{"formula": "α-cristobalite SiO2(101) with 4.9 single silanols per nm²", "case": "reaction O-Zr(NMe2)(OH)2* + H2O → O-Zr(OH)3* + HNMe2 (co-reactant's ligand exchange; following O-H* + Zr(NMe2)4 → O-Zr(NMe2)3* + HNMe2 and then O-Zr(NMe2)3* + H2O → O-Zr(NMe2)2(OH)* + HNMe2 and then O-Zr(NMe2)2(OH)* + H2O → O-Zr(NMe2)(OH)2* + HNMe2; the grafted Zr is bonded to one O and one OH of the surface), 1.63 nm² cell", "xc": "r2SCAN+rVV10", "top of the slab's occupied states referenced to vacuum before the step [eV]": -5.46, "position of the initial slab's lowest empty electronic state relative to E_vac [eV]": -1.36, "Δμz per cell at the TS relative to the surface before reaction (z along the outward normal) [e Å]": 0.10}
{"formula": "H2O* + Br* → HBr* + OH* on Mo(321) predosed to 6.3 Br per nm²", "case": "1.11 nm² cell", "xc": "rev-vdW-DF2", "remark": "the saddle has no imaginary mode on a rigid slab; the saddle is mainly another motion than the bond's breaking", "r(O···H) of the scissile bond in the transition structure [Å]": 1.79, "H–Br distance in the transition state, forming bond [Å]": 1.47, "transition-state net Bader charge of the adsorbate [e]": -0.59, "ZPE correction to the forward barrier [eV]": -0.10}
{"formula": "bare Cu(110) surface", "case": "N atom (in H3N2; bonded to H and N, and to 2 Cu of the surface) of the adsorbed product of the step N2H4 → NHNH2* + H* (N2H4 dissociates at a bond to H), coverage 0.93 per nm²", "xc": "RPBE ΔSCF on r2SCAN+rVV10 geometries", "remark": "the product may have lower forms", "BE(N 1s) relative to the Fermi edge with single-line experimental calibration [eV]": 398.79}
{"formula": "the second transition state in the aqueous cleavage of the Ge-Cl bond of Ge(OH)3-Cl by HCl", "case": "3 further explicit waters, etchant at 1 mol/L, its parts already together, associative path; at this point: Ge-Cl breaks", "xc": "ωB97M-V/SMD//B3LYP-D4", "Ge(central)–Cl(leaving) Wiberg index": 0.26, "intrinsic atomic orbital (IAO) charge on the Ge center [e]": 1.54, "q_IAO(leaving Cl) [e]": -0.68}
{"formula": "nitrogen substituting for oxygen near the interface of amorphous Al2O3 on amorphous InGa3Zn2O8", "case": "5.2 Å into the amorphous Al2O3 from interface 1, at a site bonded to 4 Al, Fermi level at the VBM of amorphous InGa3Zn2O8, against N2 molecules and O2 molecules", "xc": "HSE", "remark": "one site in one model; not converged with the cell's size; not checked against measurements", "E_form(q = +1) [eV]": 3.45}
{"formula": "Sb at the (10-11)[1-210] symmetric tilt grain boundary in hcp Ru", "case": "one solute atom per 0.66 nm²", "xc": "RPBE", "remark": "the same calculation in r2SCAN missed its lab check", "lowest segregation energy, referenced to a substitutional site in bulk Ru (negative values favour segregation) [eV]": -0.29}
{"formula": "beta-trisilicon tetranitride", "case": "silicon-site technetium, net spin 1 μB at charge -2 and 0 μB at charge -3, in a metastable form at charge -2", "xc": "DD-r2SCAN", "remark": "one charge is never the lowest (negative U); such values missed their lab check", "emission bandwidth at 0 K for electron capture by a center of charge -2 [eV]": 0.52, "emission linewidth at 0 K for hole capture by the -3 charge state [eV]": 0.53}
{"formula": "2H-aluminium nitride", "case": "zirconium–beryllium complex (Zr_Al–Be_Al), charge +1, spin 1/2, about C1 symmetry, nucleus: Be with 3 N at 1.68 to 1.72 Å, part of the defect, 2.61 Å from the atom with the most spin", "xc": "HSE", "spin-up minus spin-down p occupation in the atom's PAW sphere [electrons]": -0.002}
{"formula": "the reaction AlH(CH3)2Cl* → Al(CH3)2Cl* + H* on Al/Ru-terminated RuAl(110)", "xc": "harmonic transition-state theory on rev-vdW-DF2", "remark": "this method missed its lab check on barriers; the saddle is mainly another motion than the bond's breaking; further bonds break past the saddle", "log10 kf(200 °C) in s⁻¹": 12.1, "log10 kf(300 °C) in s⁻¹": 12.3, "log10 kf(400 °C) in s⁻¹": 12.3, "log10 of the backward rate constant in site⁻¹ s⁻¹ at 300 °C and unit coverages": 7.6}
{"formula": "bixbyite indium sesquioxide", "case": "zinc–nitrogen complex (Zn_In–N_O), charge +1, spin 1/2, on the In site with 6 O at a mean 2.19 Å, about C1 symmetry, nucleus: N with 1 O at 1.37 Å and 2 In at 2.27 to 2.29 Å, part of the defect and with the most spin", "xc": "r2SCAN on HSE06 geometries", "remark": "in a test radical the isotropic part was over 25% off the all-electron value", "a_iso(¹⁴N) [MHz]": 51.5, "¹⁴N anisotropic hyperfine constant b (A∥ = a + 2b) [MHz]": 34.7}
{"formula": "bare hexagonal La2O3(0001)", "case": "ordered monolayer of the thiol C18H38S (R-SH → RS* + H*, R = octadecyl, H* on a surface anion), 3.74 molecules per nm², 2 per cell", "xc": "r2SCAN+rVV10 on rev-vdW-DF2 geometries", "remark": "this kind of calculation missed its lab check; such changes were mostly too negative; includes a rearrangement of the surface", "work function change upon coating (vacuum level shift, no band bending) [eV]": -0.42}
{"formula": "Ga–O bond cleavage in Ga(OH)2(H2O)-OGa(OH)2(H2O) (a cluster model of Ga2O3) by H2SO4 in aqueous solution", "case": "3 further explicit waters, etchant at 1 mol/L, its parts already together, a path on which the metal first binds the new group", "xc": "ωB97M-V/SMD//B3LYP-D4", "remark": "this method missed its lab check; the metal has fewer neighbors than in many solids, so may react far more easily than its film; the metal may hold too few waters; ωB97M-V's barriers on metals are below measured ones; forms with a further bridge, which can be much lower, were left out", "continuum solvation term of the activation Gibbs energy ΔG‡ at 25 °C [kJ mol⁻¹]": -11.7, "ZPE part of the Gibbs barrier (25 °C) [kJ mol⁻¹]": -6.6, "contribution of the entropy of activation to ΔG‡ at 25 °C (−TΔS‡) [kJ mol⁻¹]": 4.6}
{"formula": "reaction 5 MoOCl4(g) + 13/2 Si2H6(g) → Mo5Si3(s) + 5 SiCl4(g) + 5 SiO(g) + 39/2 H2(g)", "xc": "optB88-vdW//rev-vdW-DF2", "remark": "this method missed its lab check, putting depositions too far uphill", "ΔE_elec of reaction [eV]": -8.23, "reaction free energy at 200 °C with each gas at 1 bar [eV]": -18.37, "reaction free energy at 300 °C with each gas at 1 bar [eV]": -20.28, "reaction free energy at 400 °C with each gas at 1 bar [eV]": -22.20}
{"formula": "amorphous oxide with a metal composition of In:Ga:Zn = 3:2:1", "case": "O atom (neighbours Ga at 1.83 Å (which has 4 O), Ga at 1.88 Å (4 O), Ga at 1.92 Å (5 O); 2.4 Å from the defect) at an O vacancy (charge 0; the missing O was bonded to 2 In and 2 Ga; nearest metals In at 1.9 Å, Ga at 2.2 Å, In at 2.3 Å, Ga at 2.4 Å and In at 2.9 Å), 1 eV broadening, energy scale calibrated to ZnO's measured peak", "xc": "LAK with a full core hole on r2SCAN geometries", "remark": "such values missed their lab check; a learned potential made the glass", "photon energy at which the O K-edge absorption cross section first reaches 0.25 Mb [eV]": 532.87, "O K-edge absorption centroid position in the 528–548 eV window [eV]": 538.92, "position of the 1st of 2 absorption peaks at the O K edge [eV]": 536.9, "absorption peak position E_peak at the O K edge (peak 2 of 2) [eV]": 541.7}
{"formula": "Ni(cyclo[C(CHCH3)CHCHCHCH])(EtCp) adsorbed on Al-terminated Ni2Al3(10-11)", "xc": "r2SCAN+rVV10//rev-vdW-DF2", "remark": "the same calculation in rev-vdW-DF2 missed its lab check; some starts fell apart, so it may be short-lived", "formation energy E_f with respect to solid nickel and gaseous CH4 and H2 [eV]": 12.67}
{"formula": "rutile stannic oxide", "case": "zinc–nitrogen complex (Zn_Sn–N_O), charge -2, spin 1/2, about C2v symmetry, nucleus: Sn with 6 O at 2.02 to 2.07 Å, 4.72 Å from the atom with the most spin", "xc": "r2SCAN on HSE06 geometries", "Voronoi spin population of the atom [electrons]": -0.001}
{"formula": "amorphous SiOCN network in which 11% of the atoms are hydrogen (simulation cell Si40O40N18C10H14)", "case": "reaction Si-C + HCl → Si-Cl + H-C of one molecule with one Si-C bond, at one 2.03 Å bond picked for a low transition state, with the attacked Si bonded to 1 O, 1 N and 2 C, and the leaving C to 4 Si at angles of 99°, 115° and 116° to the bond", "xc": "rev-vdW-DF2 on r2SCAN+rVV10 geometries", "remark": "barely checked against measurements; the glass is a bond-switching model; probably about 0.2 eV too low, to judge by coupled cluster on molecules; the highest of 2 saddles", "energy of the activated complex relative to the free gas and the bare glass [eV]": 0.87, "ΔE‡ relative to the molecule's lowest minimum beside the bond [eV]": 1.42}
{"formula": "clean m-HfO2(-111)", "case": "surface Hf atom (bonded to 6 O, and to Cl of the adsorbate; 1.1 Å below the adsorbate-free surface's top heavy atom; one of 2 alike) beside intact adsorbed AlCl3, coverage 0.76 per nm²", "xc": "PBEsol ΔSCF on r2SCAN+rVV10 geometries", "remark": "its lab check passed, but had no case like this; less sure for a transition metal in a compound", "Hf 4f7/2 CLS relative to the substrate component [eV]": 0.18}
{"formula": "isolated Mo adatom on Al(111) with 25% Ge in the top layer", "xc": "r2SCAN+rVV10", "remark": "the adatom is metastable, as it's lower once it enters or rearranges the surface; functionals disagree on its spin; the added element's arrangement is assumed", "d(ad–Ge), shortest, most stable site [Å]": 2.38, "adatom height at the lowest-energy site, relative to the outermost atom of the clean surface [Å]": 1.40, "adatom local spin magnetic moment, magnitude, by Hirshfeld analysis at the energetically most favourable site [Bohr magnetons]": 1.79}
{"formula": "otherwise H-terminated 4H-SiC(11-20)", "case": "reaction CH3* + H* → CH2* + H2(g) (elimination from an adsorbed fragment; the group's H leaves with the other site's H) at two bonded surface atoms (Si-CH3 and C-H), 1.07 nm² cell", "xc": "rev-vdW-DF2//r2SCAN+rVV10", "remark": "not checked against measurements; the path's product lies well above the lowest", "ΔE‡_rev (adsorbed products → TS) [eV]": 0.24}
{"formula": "clean (001) surface of Si0.75Ge0.25, 2×1-reconstructed", "case": "band of the antisymmetric P-H stretch of PH2 bonded to Si (one mode per cell) at the reacting site after the step PH3(g) → PH2* + H* (at the two atoms of one dimer (bare Si and bare Si)), 2.4 nm² cell", "xc": "rev-vdW-DF2", "remark": "the product may have lower forms", "mean length of the bonds involved in the stretch [Å]": 1.437}
{"formula": "MoSi2 (moly disilicide)", "sg": "No. 139", "case": "0.2 at.% excess Mo", "xc": "r2SCAN + transition-state theory with r2SCAN vibrations", "remark": "this method missed its lab check on diffusion in compounds; uses lower magnetic states in which it wasn't relaxed; may not be converged with the cell's size; a lower path may exist", "Ea of Si net-transport diffusivity (not tracer) at 300 °C, ⊥ c [eV]": 1.37, "base-10 logarithm of the in-plane (basal) diffusion coefficient of Si for net transport rather than tracer motion, in cm²/s, at 100 °C": -21.7, "base-10 logarithm of the in-plane (basal) diffusion coefficient of Si for net transport rather than tracer motion, in cm²/s, at 300 °C": -15.5, "base-10 logarithm of the in-plane (basal) diffusion coefficient of Si for net transport rather than tracer motion, in cm²/s, at 400 °C": -13.7, "D0 of Si for net transport (not tracer), ⟂ c [cm²/s]": 0.0004, "ΔV* for Si diffusion ⊥ c (net transport, not tracer) [atomic volumes]": 0.39}
{"formula": "zinc substituting for aluminum near the interface of amorphous Al2O3 on amorphous InGaZnO4", "case": "0.0 Å into the amorphous InGaZnO4 from interface 1, at a site bonded to 5 O", "xc": "TASK", "remark": "one site in one model; shallow levels aren't counted", "stable charge state at the VBM of amorphous InGaZnO4 [e]": 1, "most stable charge state when EF lies at the CBM of a-InGaZnO4 [e]": -1}
{"formula": "amorphous oxide with a metal composition of In:Ga:Zn = 2:1:3", "case": "Zn atom (bonded to 4 O; 2.73 Å from the defect) at interstitial H (charge -1; as H on metal; nearest metals Ga at 1.6 Å, In at 1.9 Å, Zn at 2.7 Å, Zn at 3.0 Å and Ga at 3.2 Å)", "xc": "LAK on r2SCAN geometries", "remark": "such values missed their lab check; a learned potential made the glass; usually not the lowest form at this charge", "C_Q(⁶⁷Zn) [MHz]": -11.6}